Computed values

formula  symmetry  system  theory  remark  result  lab value
tetragonal LaScTaNbO8  I-4  -  GGA-PBE  doubtful: it includes the strain energy of another functional's geometry  formation energy -3.08 eV/atom  -
zinc-blende InSb  F-43m  (110) surface, 4.6 Å film  LDA  -  ionization energy 4.97 eV  ionisation energy = 4.77 eV (single crystal, (110) face, 300 K, p-type, 5e14 cm-3, photoelectric emission)
KO3Br  R3m  (11-20) surface, 8.9 Å film  PBEsol+D3  -  ionization energy 6.48 eV  -
BiSb3S3Te3  -  neutral sulfur vacancy defect (VS) (next to 2 Bi and 1 Sb) in a sheet, 20-atom simulation cell, with respect to the elemental phases  WC  -  formation energy 1.61 eV  -
LaNi2B2C  I4/mmm  (100) surface, 3.8 Å film  r²SCAN+rVV10  -  density of states within about 0.2 eV of the Fermi level 0.534 states/eV per atom  -
rhombohedral Ga5N2P2As  R3m  neutral hydrogen interstitial (H_i), 40-atom supercell  LDA  -  density of states within about 0.4 eV of the Fermi level 0.095 states/eV per atom  -
rock-salt PbSe(1 1 0)  -  8.8-Å-thick slab  GGA-PBE  -  ionization energy 4.70 eV  -
rhombohedral AuAg6(11-20)  R-3  3.8-Å-thick slab  GGA-PBEsol  -  density of states within about 0.2 eV of the Fermi level 0.306 states/eV per atom  -
trigonal HfSn3Se8  P-3m1  isolated sheet, 3-layer  GGA-PBEsol  -  electron affinity 5.75 eV  -
trigonal ScSn2SbTe5  P3m1  -  rVV10  -  formation energy -0.48 eV/atom  -
zinc-blende AlP(1 1 0)  F-43m  7.8-Å-thick slab  r²SCAN  -  surface energy 1.02 J/m2  -
Si2CGe  Pmn21  neutral Ge-on-C antisite, 32-atom cell  r²SCAN+D3(BJ)  -  density of states within about 0.4 eV of the Fermi level 0.155 states/eV per atom  -